## Cr3Fe2Ag4Li3O16 (space group Cm)
r²SCAN+U results
maximum local magnetic moment: 3.79 μB
magnetic polarization J: 0.04 T
energy change from FM to the most stable non-FM ordering: -167.8 meV per magnetic atom

## LaO3 (space group Cmcm)
r²SCAN results
remark: the magnetic order is undecided
maximum local magnetic moment: 0.33 μB
magnetic polarization J: 0.00 T
energy change from FM to the most stable non-FM ordering: -1 meV per magnetic atom

## Mo6O3Br8 (space group Pm-3m)
r²SCAN results
maximum local magnetic moment: 0.22 μB
magnetic polarization J: 0.05 T
magnitude of the spin polarisation of the Fermi-level density of states: 100 %
energy change from FM to the most stable non-FM ordering: 39 meV per magnetic atom

## CrSi2O5 (space group Pnma)
r²SCAN results
maximum local magnetic moment: 2.89 μB
magnetic polarization J: 0.00 T
energy change from FM to the most stable non-FM ordering: -181 meV per magnetic atom